Calculated properties

ThTiSb [I4/mmm], no spin
functional: r²SCAN+rVV10
theoretical density: 8.89 g/cm^3
energy of cohesion: 5.36 eV atom⁻¹
Fermi-level density of states: 0.967 per eV per atom

Ge-doped Si(001) with +1.5% applied strain in Br ambient (Δμ_Br = −0.96 eV)
functional: DFT (r2SCAN)
clearing chemical potential: -1.10 eV
distance from a phase boundary: 0.12 eV
segregation energy E_seg: -0.0525 eV